First-principles data

Formula; Case; Functional; Remark; Result
gaseous ZrCpBr3; name: tribromo(cyclopentadienyl)zirconium; binary-encounter-Bethe (BEB) theory on Hartree-Fock orbitals with an ωB97M-V threshold; "not checked against measurements; Hartree-Fock's electronic state may differ from DFT's"; "total EI cross section (10 eV) 0.127 Å²; total EI cross section (12 eV) 1.08 Å²; total EI cross section (15 eV) 4.80 Å²; total EI cross section (20 eV) 10.8 Å²; total EI cross section (30 eV) 18.5 Å²; total EI cross section (50 eV) 24.4 Å²"
amorphous In-Zn mixed oxide with a molar In-to-Zn ratio of 1:5; "O atom (bonded to 3 Zn; to 4 Zn without the defect; 3.42 Å from the defect) at interstitial H (charge -1; as H on metal; nearest metals Zn at 1.7 Å, Zn at 1.9 Å, In at 2.5 Å, Zn at 2.6 Å and Zn at 2.7 Å)"; r2SCAN; "such values missed their lab check; a learned potential made the glass; usually not the lowest form at this charge; the sign means little, as η is near 1"; "NQCC C_Q for ¹⁷O 3.47 MHz; EFG asymmetry parameter η 0.90"
amorphous InGaZnO4 with one O atom replaced by N; at an O site originally bonded to Ga at 1.93 Å, Zn at 1.95 Å, Ga at 1.97 Å; HSE06; "a learned potential made the glass; not checked against measurements, and a related check on crystals missed; the RPA puts such levels lower in energy; one site in one model; includes a lasting rearrangement of the glass"; E_CBM - E(+/-) 0.64 eV
amorphous Al2O3 with 7.2 F per nm²; O atom (bonded to O and Al of the surface) of adsorbed atomic O, coverage 0.90 per nm²; r²SCAN ΔSCF on r²SCAN+rVV10 geometries; "not checked against measurements; one small patch, and a learned potential made the glass; the surface is metastable, as it has a lower form; a bond of the surface opens"; ΔBE_initial(O 1s) vs. O bonded to 2 H in H2O(g) 1.82 eV